Computed values

- InGaZnO4 (amorphous, low density, 5.24 g/cm³), In atom (neighbours O at 1.99, 2.05, 2.10 and 2.14 Å; nearest metal In at 3.16 Å; 4.4 Å from the defect) at an O vacancy (charge +1; the missing O was bonded to 2 In and 2 Zn; nearest metals In at 2.2 Å, Zn at 2.4 Å, In at 2.5 Å, Zn at 2.6 Å and Ga at 3.7 Å): HSE06 on r²SCAN geometries (remark: not checked against measurements; a learned potential made the glass; this method's Ga and In couplings were 30 to 70% too small in two measured radicals; the isotropic part lacks core polarization; this form is never the stable one in HSE06) isotropic ¹¹⁵In hyperfine coupling 70.0 MHz, principal ¹¹⁵In hyperfine value (smallest in size) 67.2 MHz, principal ¹¹⁵In hyperfine value (middle in size) 67.7 MHz, principal ¹¹⁵In hyperfine value (largest in size) 75.1 MHz